## a-La2O3 on a-HfO2, O atom (bonded to 3 La at 2.26 to 2.56 Å; 2.4 Å from the defect's centre; 5.3 Å into the amorphous La2O3 from the interface) at an O vacancy (charge +1; spin moment 1 μB; 3.5 Å into the amorphous La2O3 from the interface) in a stack
r²SCAN ΔSCF on HSE06 geometries results
remark: atoms' shifts narrowly missed their lab check; one small model of the interface; the mean of any spin-split line
ΔBE (O 1s, same atom, with defect minus without): 0.07 eV

## In2O3 with an amorphous structure, O atom (of a hydroxyl; neighbours In at 2.23 Å (which has 6 O), In at 2.38 Å (5 O), In at 2.59 Å (5 O); H at 0.986 Å; 0.99 Å from the defect) at interstitial H (charge -1; as a hydroxyl; nearest metals In at 2.5 Å, In at 2.6 Å, In at 2.8 Å, In at 2.9 Å and In at 3.0 Å)
HSE06 ΔSCF on r²SCAN geometries results
remark: a learned potential made the glass; it may ionize in a larger cell; metals trap two of the electrons, and in HSE06 such forms are almost never as stable as charge +1; includes a lasting rearrangement of the glass; without the cell's charged background, about 0.2 eV higher per unit of positive charge
O 1s core-level binding energy shift relative to the O average in the defect-free film: 0.70 eV

## amorphous Ga-Zn-O with Ga:Zn = 1:2, hydroxyl's O at interstitial H (charge +1)
LAK ΔSCF on r²SCAN geometries results
remark: a learned potential made the glass; without the cell's charged background, about 0.2 eV higher per unit of positive charge; most sites include a lasting rearrangement of the glass
mean O 1s binding energy of the 9 sites bound to 3 Zn minus that of all O atoms in the defect-free film: 1.57 eV

## film of SiO2 on (001) Si0.5Ge0.5 fully strained to Si, O atom (bonded to 2 Si at 1.63 to 1.64 Å with an angle of 132°; 2.5 Å from the defect's centre; 2.8 Å into the amorphous SiO2 from the interface) at an O vacancy (charge 0; 2.7 Å into the amorphous SiO2 from the interface) in a stack
PBEsol ΔSCF on HSE06 geometries results
remark: atoms' shifts narrowly missed their lab check; one small model of the interface; the alloy is an ordered stand-in
O 1s binding energy shift relative to the average inside the defect-free amorphous SiO2: -0.49 eV
O 1s ΔBE (initial-state part, ref. mean BE inside a-SiO2 without the defect): -0.12 eV
O 1s final-state shift, referenced to the mean peak position in the interior of the pristine amorphous SiO2: -0.37 eV

## F/a-HfO2 at 6.7 F atoms nm⁻², O atom (bonded to C) of intact adsorbed CO2, coverage 0.84 per nm²
PBEsol ΔSCF on r²SCAN+rVV10 geometries results
remark: not checked against measurements; one small patch, and a learned potential made the glass; the surface is metastable, as it has a lower form; a bond of the surface opens; less sure, as electrons probably drifted into a level that the hole pulls down
O 1s XPS chemical shift referenced to the O atom bonded to C in the free CO2 molecule: -0.27 eV

## α-cristobalite SiO2(101) with 4.9 single silanols per nm², O atom (in C5H14OSbSeSi; bonded to C and Sb; accepting an H bond from O) of the adsorbed product of the step O-Sb(OEt)2* + Se(SiMe3)2 → O-Sb(OEt)(Se(SiMe3))* + SiMe3(OEt) (earlier: Sb(OEt)3 binds at O-H and loses OEt as EtOH), coverage 0.61 per nm²
HSE06 ΔSCF on r²SCAN+rVV10 geometries results
remark: not checked against measurements; the product may have lower forms; less sure, as electrons probably drifted into a level that the hole pulls down
core-level O 1s binding-energy shift (relative to O bonded to C and Sb in gaseous Sb(OEt)3): 0.17 eV

## amorphous In-Zn-O with In:Zn = 1:2, O atom (of a hydroxyl; neighbours Zn at 1.89 Å (which has 4 O), Zn at 1.94 Å (4 O), Zn at 2.05 Å (4 O); H at 1.060 Å; 1.06 Å from the defect) at interstitial H (charge +1; as a hydroxyl; nearest metals Zn at 2.4 Å, Zn at 2.4 Å, Zn at 2.5 Å, Zn at 2.6 Å and In at 2.6 Å)
LAK ΔSCF on r²SCAN geometries results
remark: a learned potential made the glass; without the cell's charged background, about 0.2 eV higher per unit of positive charge
O 1s core-level binding energy shift relative to the O average in the defect-free film: 1.89 eV

## adsorbate-free W(110), O atom (in C5H7CuO2; bonded to C and Cu, and to W of the surface) of the adsorbed product of the step Cu(acac)2 → Cu(acac)* + acac*, coverage 0.88 per nm²
r²SCAN ΔSCF on r²SCAN+rVV10 geometries results
remark: not checked against measurements; the product may have lower forms
O 1s BE shift from O with 2 bonded H neighbors in H2O vapor (WF of the adsorbate-free surface added): -4.22 eV
oxygen 1s chemical shift (initial-state part, relative to oxygen bonded to 2 H in H2O vapour, after adding the work function of the surface without adsorbates): 1.40 eV
final-state (FS) term of the O 1s CLS (ref. O bound to 2 H in H2O gas, adsorbate-free surface WF added): -5.62 eV

## a-Al2O3 on a-In3GaZn2O8, O atom (bonded to 1 S at 1.61 Å, 1 Al at 1.93 Å and 1 In at 2.35 Å; bonded to the added S; 1.8 Å into the amorphous In3GaZn2O8 from the interface) at an O vacancy with added S (charge +6; 1.1 Å into the amorphous In3GaZn2O8 from the interface) in a stack
r²SCAN ΔSCF on HSE06 geometries results
remark: atoms' shifts narrowly missed their lab check; one small model of the interface; includes a wider rearrangement of the stack; an unsure alignment; atoms move off their sites; the passivant doesn't stay bonded at the defect
O 1s binding energy shift relative to the average inside the defect-free amorphous In3GaZn2O8: 4.53 eV

## monoclinic ZrO2(-111) hydroxylated to 4.5 bridged OH groups/nm², O atom (bonded to Mo; accepting an H bond from O) of intact adsorbed MoOCl4, coverage 0.75 per nm²
r²SCAN ΔSCF on r²SCAN+rVV10 geometries results
remark: not checked against measurements; a bond of the surface opens
O 1s XPS chemical shift referenced to the O atom bonded to Mo in the free MoOCl4 molecule: -2.88 eV
O 1s binding-energy shift excluding final-state relaxation, relative to O bound to Mo in gaseous MoOCl4: -1.40 eV
electronic relaxation part of the oxygen 1s XPS shift, referenced to O attached to Mo in MoOCl4 vapour: -1.48 eV

## Ga2O3 with an amorphous structure, O atom (neighbours Ga at 1.83 Å (which has 5 O), Ga at 1.89 Å (4 O), Ga at 1.94 Å (5 O); 3.16 Å from the defect) at an O vacancy holding one H (charge +1; as H on metal; the missing O was bonded to 3 Ga; nearest metals Ga at 1.7 Å, Ga at 2.1 Å, Ga at 2.3 Å, Ga at 3.3 Å and Ga at 3.3 Å)
LAK ΔSCF on r²SCAN geometries results
remark: not checked against measurements; a learned potential made the glass; without the cell's charged background, about 0.2 eV higher per unit of positive charge
O 1s core-level binding energy shift relative to the O average in the defect-free film: -0.29 eV

## Al2O3 on In0.5Ga0.5As(001) with As termination, O atom (bonded to 3 Al at 1.75 to 1.82 Å; 3.4 Å from the defect's centre; 2.1 Å into the amorphous Al2O3 from the interface) at interstitial H (charge +1; 0.3 Å into the amorphous Al2O3 from the interface) in a stack
HSE06 ΔSCF results
remark: atoms' shifts narrowly missed their lab check; one small model of the interface; the alloy is an ordered stand-in; includes a wider rearrangement of the stack
O 1s binding energy shift relative to the average inside the defect-free amorphous Al2O3: 0.34 eV